{"formula": "Au₅Cu₃", "sg": "I4/mmm", "case": "uniaxial ε_[110] = -2.4%, ε_⊥ = 0", "xc": "EAM (force field)", "strain energy per atom [meV atom⁻¹]": 6.719, "applied uniaxial stress (σ > 0 for tension) [GPa]": -6.347}
{"formula": "In2PAs", "sg": "P-4m2", "case": "+0.8% biaxial strain in the (110) plane", "xc": "DFT (PBEsol)", "strain energy per atom [meV atom⁻¹]": 0.682, "mean in-plane stress σ_∥ (positive = tensile) [GPa]": 0.601}
{"formula": "Si3GeSn2", "sg": "Imm2", "case": "+1% uniaxial strain along [010]", "xc": "GFN1-xTB (tight binding)", "strain energy per atom [meV atom⁻¹]": 0.597, "applied uniaxial stress (σ > 0 for tension) [GPa]": 0.736}
{"formula": "NbTa₃O₁₀", "sg": "Pm", "case": "uniaxial [010] strain of -0.5%", "xc": "MACE-MPA-0 (machine-learned potential)", "remark": "doubtful", "strain energy per atom [meV atom⁻¹]": 0.705, "applied uniaxial stress (σ > 0 for tension) [GPa]": -3.163}
{"formula": "Al₂InSc₂N₅", "sg": "R3̄m", "case": "uniaxial ε_[0001] = +2%, ε_⊥ = 0", "xc": "DFT (PBEsol)", "strain energy per atom [meV atom⁻¹]": 5.794, "applied uniaxial stress (σ > 0 for tension) [GPa]": 9.095}
{"formula": "theta-alumina", "case": "(001) plane strained biaxially by +1.6%, remaining dimensions unchanged", "xc": "rigid-ion Morse (force field)", "strain energy per atom [meV atom⁻¹]": 6.567, "mean in-plane stress σ_∥ (positive = tensile) [GPa]": 7.196}
{"formula": "Si2CGe", "sg": "P-4m2", "case": "+2% uniaxial strain along [110]", "xc": "DFT (r2SCAN)", "strain energy per atom [meV atom⁻¹]": 3.632, "applied uniaxial stress (σ > 0 for tension) [GPa]": 4.029}
{"formula": "beta-PbO2", "sg": "P42/mnm", "case": "-2% uniaxial strain along [001]", "xc": "SevenNet-l3i5 (machine-learned potential)", "strain energy per atom [meV atom⁻¹]": 2.761, "applied uniaxial stress (σ > 0 for tension) [GPa]": -3.032}
{"formula": "SnZn₂SiO₆", "sg": "R3", "case": "+3% equibiaxial strain in (0001)", "xc": "DFT (PBE)", "remark": "doubtful", "strain energy per atom [meV atom⁻¹]": 21.39}
{"formula": "zinc-blende CdS", "sg": "F-43m", "case": "+4.5% shear strain between [001] and [110]", "xc": "PW91", "strain energy per atom [meV atom⁻¹]": 4.266, "shear stress σ_s [GPa]": 1.171}
{"formula": "low quartz (silica)", "case": "-1.5% equibiaxial strain in (0001)", "xc": "vdW-DF-cx", "strain energy per atom [meV atom⁻¹]": 1.745, "mean in-plane stress σ_∥ (positive = tensile) [GPa]": -1.605}
{"formula": "α-magnesium antimonide", "case": "-0.5% equibiaxial strain in (112̄0)", "xc": "PET-OMat-S (machine-learned potential)", "strain energy per atom [meV atom⁻¹]": 0.299, "mean in-plane stress σ_∥ (positive = tensile) [GPa]": -0.341}